1. orthorhombic ZrTiSi4 (space group F222, orthorhombic), V_Si (q = 0) (next to 9 Si, 2 Ti and 3 Zr), 36-atom cell, from the pure elements: DFT-PBEsol formation energy 2.7 eV
2. orthorhombic BaSnO3 (space group Cmmm, orthorhombic), V_O (q = 0) (site 1 of 2), under -1.2% of biaxial strain in the (110) plane, 30-atom cell, from the pure elements: PBE+D3 (remark: doubtful: it includes the strain energy of another functional's geometry) formation energy 3.6 eV
3. MoSSe (space group P-6m2), neutral Li interstitial, 36-atom cell, from the pure elements: PBE+D3(BJ) (remark: doubtful) formation energy -1.1 eV
4. orthorhombic NbTaTi2Si4 (space group Pmmm, orthorhombic), V_Ti (q = 0) (next to 8 Si and 4 Ta), 32-atom cell, from the pure elements: PET-OMAD-S (machine-learned potential) formation energy 2.2 eV
5. monoclinic Li6Cl5Br (space group P2/m, monoclinic), V_Li (q = 0) (site 4 of 4), 24-atom cell, from the pure elements: MS2 (remark: doubtful: it includes the strain energy of another functional's geometry) formation energy 4.8 eV
6. tetragonal Pb2MoWO8 (space group I-4, tetragonal), V_Pb (q = 0) (site 2 of 2), 24-atom cell, from the pure elements: DFT-PBEsol formation energy 5.0 eV
7. Mo2SSe2Te (space group P3m1), neutral Se-on-Te antisite, 24-atom cell, from the pure elements: DFT-PBEsol (remark: doubtful: it includes the strain energy of another functional's geometry) formation energy -1.0 eV
8. stishovite (SiO2), O_i (q = 0), 24-atom cell, Si-rich: PET-OMat-S (machine-learned potential) formation energy 9.4 eV
9. LiHg3 (space group P63/mmc), neutral Li vacancy, under +1.2% of biaxial strain in the (0001) plane, 24-atom cell, Hg-rich: DFT-r2SCAN formation energy 0.2 eV
10. tetragonal Cd2HgZnTe4 (space group I-4, tetragonal), Hg_Cd (q = 0) (site 1 of 2), 40-atom cell, from the pure elements: SevenNet-l3i5 (machine-learned potential) formation energy 0.6 eV
11. MoFe2Al (space group I4/mmm), neutral Al vacancy, 32-atom cell, from the pure elements: DFT-r2SCAN formation energy 3.3 eV
12. Zn4SSeTe2 (space group P-42m), neutral Te-on-S antisite, 32-atom cell, from the pure elements: DFT-PBEsol formation energy 0.7 eV
13. hexagonal WMoSe2S2 (space group P-6m2, hexagonal), S_W (q = 0), 24-atom cell, from the pure elements: r²SCAN+rVV10 (remark: doubtful: it includes the strain energy of another functional's geometry) formation energy 5.6 eV
14. monoclinic Ge5SiN8 (space group Pm, monoclinic), O_i (q = 0), 28-atom cell, from the pure elements: DFT (LDA) (remark: doubtful: it includes the strain energy of another functional's geometry) formation energy 0.3 eV
15. rhombohedral AuCd (space group R-3m, rhombohedral), V_Au (q = 0), 32-atom cell, Au-rich: PET-OMat-S (machine-learned potential) formation energy 0.3 eV
16. trigonal HfWCN (space group P3m1, trigonal), V_C (q = 0), 36-atom cell, from the pure elements: LAK (remark: doubtful: it includes the strain energy of another functional's geometry) formation energy 2.4 eV
17. GeSi5N8 (space group I-4), neutral Si vacancy (site 2 of 2), 28-atom cell, from the pure elements: MACE-MPA-0 (machine-learned potential) formation energy 9.4 eV
18. monoclinic MgCd4ZnSe6 (space group Cm, monoclinic), Mg_i (q = 0), 36-atom cell, from the pure elements: SevenNet-l3i5 (machine-learned potential) formation energy 0.0 eV
19. orthorhombic WGe2SiO8 (space group Cmm2, orthorhombic), V_O (q = 0) (site 3 of 4), 24-atom cell, from the pure elements: DFT-r2SCAN formation energy 5.0 eV
20. orthorhombic ZrTiN2 (space group Pmmn, orthorhombic), V_Ti (q = 0), 32-atom cell, from the pure elements: DFT-PBEsol formation energy 3.8 eV
21. monoclinic InGa4P5 (space group Cm, monoclinic), V_Ga (q = 0) (site 3 of 4), 30-atom cell, from the pure elements: DFT-PBE (remark: doubtful: it includes the strain energy of another functional's geometry) formation energy 3.9 eV
22. zinc-blende GaP (space group F-43m), neutral Ga-on-P antisite, 32-atom cell, Ga-rich: r²SCAN+D3(BJ) (remark: doubtful: it includes the strain energy of another functional's geometry) formation energy 2.1 eV
23. rhombohedral Mg4AlSb (space group R-3m, rhombohedral), V_Sb (q = 0), 24-atom cell, from the pure elements: PBE+D3 (remark: doubtful: it includes the strain energy of another functional's geometry) formation energy 2.4 eV
24. WMoSe4 (space group P-6m2), neutral W vacancy, 24-atom cell, from the pure elements: PBE+D3(BJ) formation energy 4.8 eV
25. cubic WO3, V_W (q = 0), 32-atom cell, O-rich: DFT-PBEsol (remark: doubtful) formation energy 9.8 eV
26. orthorhombic GeSiO4 (space group Cmmm, orthorhombic), V_Ge (q = 0), 24-atom cell, from the pure elements: AM05 (remark: doubtful: it includes the strain energy of another functional's geometry) formation energy 10.1 eV
27. rhombohedral Ba2CuO2Br (space group R-3m, rhombohedral), V_O (q = 0), 24-atom cell, from the pure elements: WC (remark: doubtful: it includes the strain energy of another functional's geometry) formation energy 5.1 eV
28. orthorhombic MoO3 (space group Pnna, orthorhombic), V_O (q = 0) (next to 2 Mo), 32-atom cell, Mo-rich: DFT-PBEsol formation energy 1.2 eV
29. SnBi (space group Imm2), neutral Sn vacancy, under +2.4% of biaxial strain in the (100) plane, 32-atom cell, Sn-rich: DFT-PBEsol formation energy 0.7 eV
30. tetragonal K3BaSe2Cl (space group P4/mmm, tetragonal), K_i (q = 0), 28-atom cell, from the pure elements: PET-OMat-S (machine-learned potential) formation energy 0.8 eV
31. orthorhombic Ta3TiSi8 (space group C222, orthorhombic), V_Ta (q = 0) (10-fold site), 24-atom cell, from the pure elements: DFT-r2SCAN formation energy 3.3 eV
32. trigonal W4SSe7 (space group P3m1, trigonal), V_Se (q = 0) (site 4 of 7), 36-atom cell, from the pure elements: PET-MAD-S 1.6 (machine-learned potential) (remark: doubtful: it includes the strain energy of another functional's geometry) formation energy 3.1 eV